{"formula": "Ti6VCrMn8", "sg": "I4/mmm", "xc": "PBEsol+DMFT", "computed energy gap [eV]": 0.00}
{"formula": "cubic Li₆PO₅Br", "sg": "No. 216", "case": "under biaxial strain of +1.5% in the (001) plane, other dimensions fixed", "xc": "DD-PBE0", "computed energy gap [eV]": 8.52}
{"formula": "Li2ZnBr2I2", "sg": "P1", "case": "-1% uniaxial strain along [010]", "xc": "r²SCANh", "computed energy gap [eV]": 4.61}
{"formula": "orthorhombic VMo₆Cr", "sg": "No. 65", "xc": "HISS", "computed energy gap [eV]": 0.00}
{"formula": "rhombohedral Ba₂PtCu", "sg": "No. 160", "case": "ε_biax = -0.75% in the (0001) plane", "xc": "DFT-HSE06", "computed energy gap [eV]": 0.00}
{"formula": "orthorhombic Sr₂SnSb₂", "sg": "No. 36", "xc": "DFT-HSE06", "computed energy gap [eV]": 0.39}
{"formula": "trigonal Li₁₄MnCuO₉", "sg": "No. 143", "xc": "DFT-PBEsol", "computed energy gap [eV]": 0.00}
{"formula": "triclinic C₁₈H₁₆N₂O₄", "sg": "No. 2", "case": "ε_biax = -2% in the (100) plane", "xc": "HSE06+D3", "computed energy gap [eV]": 3.54}